S2SeTe3Zn6 (space group #8) by LDA -> average of the 4 shortest interatomic distances from the Zn site 2.474 Å
MnS2Zn (space group #8) by PBEsol -> average of the 4 shortest interatomic distances from the Zn site 2.324 Å
GeO2Zn (space group #12) by rev-vdW-DF2 -> average of the 4 shortest interatomic distances from the Zn site 2.139 Å
Ge3O8Zn5 (space group #8) by rev-vdW-DF2 -> average of the 4 shortest interatomic distances from the Zn site 2.068 Å